Computed values

[r2SCAN] beta-Si3N4 (space group P63/m), Pb on Si's site, in its lowest form at each charge (remark: not checked against measurements): charge-state transition level (0/−2) referenced to the VBM = 2.45 eV, dε(0/-2)/dP, referenced to the VBM = -9 meV/GPa, pressure dependence of the (0/-2) level depth below E_C, d(E_C − E_T)/dP = 23 meV/GPa
[HISS] alpha-aluminum oxide, aluminum-site osmium, total magnetization (μB): 2 for q = +3, 3 for q = +2 (remark: this method missed its lab check): charge-state transition level (+3/+2) referenced to the VBM = 0.35 eV, charge-state transition level (+3/+2) under the CBM = 9.09 eV
[DD-RSH-CAM] diamond-cubic germanium, silver on a lattice site (remark: an unsure finite-size correction; spin-orbit coupling matters here, and is left out; less sure for a partly filled d or f shell; this method missed its lab check): charge-state transition level (0/−1) referenced to the VBM = 0.33 eV, charge-state transition level (0/−1) under the CBM = 0.38 eV; vs experiment: Ge (Fd-3m): defect level above the valence band = 0.1 eV (for Ag, acceptor, 0/-, substitutional, DLTS), defect level below the conduction band = 0.28 eV (for Ag, acceptor)
[HSE06] zinc-blende Ge0.5Si0.5 (space group #216), germanium-site lithium (remark: not converged with the cell's size; may be too deep; a charge may not be stable): charge-state transition level (0/−1) referenced to the VBM = 0.20 eV, charge-state transition level (0/−1) under the CBM = 0.89 eV
[HSE06] tetragonal perovskite BTO, oxygen-site sulfur, Wyckoff 1b site, 2-fold coordinated by Ti, mean neighbour distance 2.05 Å (remark: the perfect host is probably unstable at 0 K; the host's gap is unsure): charge-state transition level (+2/0) referenced to the VBM = 1.35 eV, charge-state transition level (+2/0) under the CBM = 2.02 eV
[HSE06] c-silicon, chromium in an interstitial position paired with boron on a lattice site, charge-state-specific ground-state geometry: charge-state transition level (+1/0) referenced to the VBM = 0.09 eV, dε(+1/0)/dP, referenced to the VBM = -2 meV/GPa, pressure dependence of the (+1/0) level depth below E_C, d(E_C − E_T)/dP = -16 meV/GPa
[rev-vdW-DF2] substitutional S on the P site in freestanding single-layer black phosphorus (remark: such values missed their lab check): charge-state transition level (+1/0) referenced to the VBM = -0.02 eV, charge-state transition level (+1/0) under the CBM = 0.80 eV, (+1/0) transition level referenced to vacuum = -5.18 eV, charge-state transition level (0/−1) referenced to the VBM = 0.89 eV, charge-state transition level (0/−1) under the CBM = -0.11 eV, (0/-1) transition level referenced to vacuum = -4.26 eV
[r2SCAN] α-quartz SiO2 (space group P3221), F on O's site, in its lowest form at each charge (remark: not checked against measurements): charge-state transition level (+1/−1) referenced to the VBM = 4.32 eV, dε(+1/-1)/dP, referenced to the VBM = 11 meV/GPa, pressure dependence of the (+1/-1) level depth below E_C, d(E_C − E_T)/dP = 82 meV/GPa
[HSE06] wurtzite beryllium oxide (space group #186), boron in an interstitial position (remark: a lower state may be missing; the host's gap may be too narrow; this method missed its lab check): charge-state transition level (+1/0) referenced to the VBM = 5.37 eV, charge-state transition level (+1/0) under the CBM = 4.19 eV, charge-state transition level (0/−1) referenced to the VBM = 6.65 eV, charge-state transition level (0/−1) under the CBM = 2.92 eV, charge-state transition level (−1/−3) referenced to the VBM = 7.38 eV, charge-state transition level (−1/−3) under the CBM = 2.18 eV
[r²SCAN+rVV10+SOC] free-standing hexagonal BN monolayer with one B atom replaced by C (remark: the electrons may not be bound; such values missed their lab check): charge-state transition level (0/−1) referenced to the VBM = 5.25 eV, (0/-1) transition level referenced to vacuum = -0.79 eV
[r²SCAN+rVV10 with HSE06 band edges] 2H-tungsten disulfide (space group #194), tungsten-site arsenic (remark: this method missed its lab check): charge-state transition level (0/−1) referenced to the VBM = 0.42 eV, charge-state transition level (0/−1) under the CBM = 1.16 eV
[HSE06] cristobalite-like GeSe2 (space group I-42d), interstitial F (remark: a lower state may be missing; the host's gap may be too narrow; this method missed its lab check): charge-state transition level (+1/−1) referenced to the VBM = 1.09 eV, charge-state transition level (+1/−1) under the CBM = 1.39 eV
[DD-RSH-CAM] cubic aluminum arsenide, fluorine in an interstitial position (remark: a lower state may be missing; this method missed its lab check): charge-state transition level (+1/−1) referenced to the VBM = 0.56 eV, charge-state transition level (+1/−1) under the CBM = 1.67 eV
[HSE06] fluorite calcium fluoride, nickel in an interstitial position (remark: a lower state may be missing; less sure for a partly filled d or f shell; the host's gap may be too narrow; the guest may have taken a host atom's site; this method missed its lab check): charge-state transition level (0/−1) referenced to the VBM = 8.17 eV, charge-state transition level (0/−1) under the CBM = 1.27 eV, charge-state transition level (−1/−2) referenced to the VBM = 8.66 eV, charge-state transition level (−1/−2) under the CBM = 0.79 eV
[HSE06] N on O's site in amorphous In-Ga-Zn oxide (In:Ga:Zn = 1:2:1), at an O site originally bonded to Ga at 1.88 Å, Zn at 2.03 Å, Zn at 2.12 Å, In at 2.32 Å (remark: a learned potential made the glass; not checked against measurements, and a related check on crystals missed; one site in one model): charge-state transition level (+1/−1) referenced to the VBM = 1.33 eV
[G0W0 from r²SCAN + r²SCAN relaxation energies] m-hafnia, oxygen-site carbon, substitutional on Wyckoff letter e (multiplicity 4), CN(Hf) = 3, CN(O) = 1, overall mean neighbour distance 2.19 Å (remark: the host's gap may be too narrow; not converged with the cell's size; not checked against measurements): charge-state transition level (−1/−2) referenced to the VBM = 3.71 eV